Simulation summary

galena (PbS) in Fm-3m, interstitial Pt, in the growth that favours it most, with chemical potentials relative to the elements of -0.14 eV for Pt | r2SCAN+rVV10 with HSE06 band edges (remark: a lower state may be missing; not checked against measurements) | defect formation energy ΔHD,q (q = 0, EF = EV): 1.36 eV | defect formation enthalpy with the Fermi energy at midgap: 1.36 eV
MoSi2 in No. 180, C40, tension ∥ [10-10], all other σij = 0 | DFT-PBEsol (remark: treated as a metal, though r2SCAN gives it a small gap) | true stress at 1% tensile strain: 3.80 GPa | true stress at 2.5% tensile strain: 8.77 GPa | true stress at 5% tensile strain: 15.3 GPa | true stress at 7.5% tensile strain: 20.1 GPa | true stress at 10% tensile strain: 23.3 GPa | true stress at 12.5% tensile strain: 25.0 GPa
amorphous In-Ga mixed oxide with a molar In-to-Ga ratio of 1:1, Ga atom (bonded to 5 O; 2.47 Å from the defect) at interstitial H (charge +1; as a hydroxyl; nearest metals Ga at 2.4 Å, Ga at 2.5 Å, In at 2.6 Å, In at 2.6 Å and In at 2.7 Å) | DFT (r2SCAN) (remark: such values missed their lab check; a learned potential made the glass) | C_Q(⁷¹Ga): -22.0 MHz | ηQ: 0.53
amorphous In-Ga-Zn oxide (In:Ga:Zn = 4:2:3), O atom (bonded to 2 In, 1 Ga and 1 Zn; 3.25 Å from the defect) at an O vacancy with one H 3.7 Å away (charge -1; as H on metal; the missing O was bonded to 1 In, 1 Ga and 2 Zn; the metals nearest to the vacant site are Zn at 1.6 Å, In at 2.0 Å, In at 2.2 Å, Zn at 2.3 Å and Ga at 3.0 Å) | DFT (r2SCAN) (remark: such values missed their lab check; a learned potential made the glass; it may ionize in a larger cell; metals trap two of the electrons, and in HSE06 such forms are almost never as stable as charge +1) | NQCC C_Q for ¹⁷O: -2.81 MHz | ηQ: 0.66